Computed values

hydroxylated monoclinic HfO2(-111), with 2.3 terminal OH and 2.3 bridging OH per nm², surface Hf atom (bonded to 6 O, and to F of the adsorbate; 1.5 Å below the adsorbate-free surface's top heavy atom; one of 2 alike) beside reacted XeF2 (split into Xe (on Hf) and 2 × F (on Hf)), coverage 0.76 per nm²
functional: HSE06 ΔSCF on r2SCAN+rVV10 geometries
remark: its lab check passed, but had no case like this; its calibration, in a metal, may not carry over; other products may be lower; less sure for a transition metal in a compound
Hf 4f7/2 XPS peak position on a binding-energy scale zeroed at the adsorbate-free surface's vacuum level and calibrated with one measured line: 21.33 eV